Calculated properties

cyclo[C(CHCH)CHCHCHCH](ads) + O(ads) → cyclo[C(CHC)CHCHCHCH](ads) + OH(ads) on Co(0001) by RPBE//rev-vdW-DF2 (remark: not checked against measurements) → energy change of the surface reaction, each species adsorbed on its own 0.27 eV
bare TiN(100) surface, reaction Ru(chd)(CO)3 → C9H7O3Ru* + H* (by C-H scission, on the surface's metal atoms; Ru(chd)(CO)3 = tricarbonyl(1,3-cyclohexadiene)ruthenium), lateral cell area: 1.16 nm² by optB88-vdW//r2SCAN+rVV10 (remark: not checked against measurements) → ΔE_rxn (separated reactants → adsorbed products, surface annealed) -1.02 eV
the reaction N2* → 2 N* on W(110) by optB88-vdW//rev-vdW-DF2 (remark: not checked against measurements) → energy change of the surface reaction, each species adsorbed on its own -2.24 eV
monoclinic ZrO₂(1̄11), hydroxylated (4.5 bridging OH per nm²), reaction Mo(C6H6)2 → Mo(C6H6)* + C6H6, lateral cell area: 1.33 nm² by HSE06-D3(BJ)//r2SCAN+rVV10 (remark: not checked against measurements; a structure isn't fully relaxed) → reaction energy from the separated reactants to the separated products -0.38 eV
amorphous TiO₂ surface with an OH density of 4.1 nm⁻², reaction [C4H9S]* + Ru(tmm)(CO)3 → [C4H9S]Ru(tmm)(CO)2* + CO (Ru(tmm)(CO)3 = tricarbonyl(trimethylenemethane)ruthenium) at a full inhibitor layer of butanethiol (bound by BuSH + OH* → C4H9S* + H2O; 2.7 per nm²), lateral cell area: 1.46 nm² by rev-vdW-DF2//r2SCAN+rVV10 (remark: not checked against measurements; one patch of a glass that a learned potential made) → final-state energy with products adsorbed, relative to reactants at infinite separation 0.54 eV, reaction energy from the separated reactants to the separated products 0.51 eV
reaction Mo(N(CH3)2)4* → Mo(N(CH3)2)3* + N(CH3)2* on Mo(111) by r2SCAN+rVV10//rev-vdW-DF2 (remark: this method puts whole depositions too far uphill) → energy change of the surface reaction, each species adsorbed on its own -3.28 eV
amorphous HfO₂ surface with an OH density of 6.7 nm⁻², reaction C5H7O2* + H2 → Hacac + H* at a full inhibitor layer of acetylacetone (enol) (bound by Hacac + OH* → C5H7O2* + H2O; 3.3 per nm²), lateral cell area: 1.19 nm² by HSE06-D3(BJ)//r2SCAN+rVV10 (remark: r2SCAN+rVV10 missed its lab check on layers' densities and losses; one patch of a glass that a learned potential made) → reaction energy from the separated reactants to the separated products 2.35 eV
glassy Si₄O₅N₂, reaction Si-O + NH3 → Si-NH2 + H-O of one molecule with one Si-O bond, for one representative 1.61 Å Si–O bond, attacked Si coordinated by 3 O and 1 N, leaving O by 2 Si, Si–O–Si angle 131° by rev-vdW-DF2 on r2SCAN+rVV10 geometries (remark: the same calculation in r2SCAN+rVV10 missed its lab check on reaction energies; a learned potential made the glass; the attacked bond doesn't fully break) → E(product) − E(empty glass) − E(free molecule) 1.84 eV